A (0001)-oriented surface of hexagonal IrRh3Cu3 in P63/m (4.3-Å-thick slab) was studied in r²SCAN+SOC, where its electronic DOS in a window of about ±0.2 eV centered on the Fermi energy equals 1.193 states/eV per atom.
Within PBEsol, a (100)-oriented surface of tetragonal UCuBi2 in P4/nmm (9.0-Å-thick slab) (remark: not the ground state) is found to have a mean NN distance of 2.871 Å, a z_max − z_min of the slab's atomic positions of 7.100 Å and a shortest interatomic distance of 2.669 Å.
In substituting for Ag in CsCl-type LaAg in Pm-3m (1 in 16) was studied in HSE06, where its electronic DOS in a window of about ±0.4 eV centered on the Fermi energy equals 0.791 states/eV per atom.
tetragonal Ti4NiZn in P4/mmm was studied in HSE06, where its theoretical energy band gap equals 0.00 eV.
Within HSE06, an As dopant on a Te site (As_Te) (site 2 of 2) in monoclinic Ag2ZnSnSTe3 in Cm (1 out of 12) (remark: doubtful: it includes the strain energy of another functional's geometry) is found to have an energy of substitution of 1.09 eV.
Lu substituting for Hf in HfZr2S4Se2 in P3m1 (1 in 4) was studied in LDA (remark: doubtful: it includes the strain energy of another functional's geometry), where its energy of substitution equals 0.10 eV.
A S dopant on a Te site (S_Te) (next to 3 Hf) in trigonal Hf2TaSe4Te2 in P3m1 (1 out of 8) was studied in rev-vdW-DF2, where its electronic DOS in a window of about ±0.4 eV centered on the Fermi energy equals 0.309 states/eV per atom.
Within DD-PBE0, a neutral vacant Al site (Va_Al) (site 2 of 2) in rhombohedral InAl2N3 in R3 (24-atom simulation cell) is found to have a theoretical gap between the highest occupied and lowest unoccupied levels of 0.969 eV, a total magnetization of the cell of 3 Bohr magnetons and a maximum spin magnetic moment on a single atom of 0.622 Bohr magnetons.
A Lu dopant on a Gd site (Lu_Gd) in cubic Laves phase GdIr2 (1 out of 8) was studied in HSE06, where its electronic DOS in a window of about ±0.4 eV centered on the Fermi energy equals 0.552 states/eV per atom, its spin polarisation near the Fermi level equals 11.55 %, its total magnetization of the cell equals 49.48 Bohr magnetons and its maximum spin magnetic moment on a single atom equals 7.160 Bohr magnetons.
Within r²SCAN+rVV10, a (110)-oriented surface of tetragonal Ga2GeTe in I-42d (16.8-Å-thick slab) (remark: doubtful: it includes the strain energy of another functional's geometry) is found to have a surface energy per unit area of 0.74 J/m².
Within r²SCAN, orthorhombic ThCrS3 in Pnma (remark: not the ground state; doubtful) is found to have a formation energy of -1.78 eV/atom.
Within SG4, a neutral C interstitial in Pd2O3 in Cmmm (30-atom cell) is found to have an electronic DOS in a window of about ±0.4 eV centered on the Fermi energy of 0.430 states/eV per atom.